DFT results

A Ga atom (in C2H6Ga; bonded to 2 C, and to 3 Al of the surface) of the adsorbed product of the step GaMe3 → GaMe2* + Me* on pristine Al(111) (at a coverage of 0.91/nm²) was studied in r²SCAN+rVV10 (remark: the product may have lower forms), where its internuclear distance of the gallium-carbon bond equals 1.99 angstrom, its min. Ga-Al bond length (to surface) equals 2.73 angstrom, its longest Ga–Al bond length to the surface equals 2.81 angstrom and its height above the topmost non-hydrogen atom of the adsorbate-free surface equals 2.2 angstrom.